First-principles data

| Compound | Case | Theory | Result |
|---|---|---|---|
| gaseous Cr(CO)5(NH3) | name: amminepentacarbonylchromium | ωB97X-D3(BJ) | shortest central atom–ligand distance d(Cr–C) 1.852 Å; longest Cr–C distance from the central atom to a ligand 1.904 Å; Cr–N interatomic distance 2.215 Å; smallest ∠(C–Cr–C) 89 deg; maximum C-Cr-C angle 179 deg; narrowest C–Cr–N angle 90 deg |
| gaseous Cr(CO)4(N2) | name: tetracarbonyl(dinitrogen)chromium | ωB97X-D3(BJ) | shortest central atom–ligand distance d(Cr–C) 1.837 Å; longest Cr–C distance from the central atom to a ligand 1.913 Å; distance between the central Cr atom and a coordinating N atom 2.016 Å; smallest ∠(C–Cr–C) 88 deg; maximum C-Cr-C angle 175 deg; narrowest C–Cr–N angle 92 deg |